First-principles data

Formula	Symmetry	Case	Theory	Formation enthalpy [eV]
In2AlP3	C2221, No. 20	neutral vacancy on the Al sublattice, 24-atom cell, from the pure elements	PBEsol	4.79